Computed values

We ran PBEsol on MgPb$_2$S$_2$Se (I4/mmm) (remark: doubtful: two programs disagree under PBEsol) and found that its extinction coefficient k at 589 nm is 0.833.

We ran HSE06 on CsRbHgTe (F$\bar{4}$3m) (remark: doubtful: two programs disagree under PBEsol) and found that its extinction coefficient k at 589 nm is 0.000.